| formula | case | method | remark | surface excess stress per side of the slab, parallel to the 6.20 Å cell axis (negative if compressive) [N/m] | half the slab's total excess 2D stress perpendicular to the 6.20 Å lattice vector (tensile positive) [N/m] | magnitude of the excess shear stress per face along the 6.20 Å cell edge [N/m] |
|---|---|---|---|---|---|---|
| wurtzite AlN (0001) slab model (space group P63mc, 6 cation layers, no substrate) | 2×2 cell, with 2 × (NH2⁻ added on the positive face and H⁺ added on the negative face) per 33 Å² cell | r2SCAN+rVV10 | not checked against measurements; includes the effect of the field from its faces' net charge | -2.89 | -4.56 | 0.03 |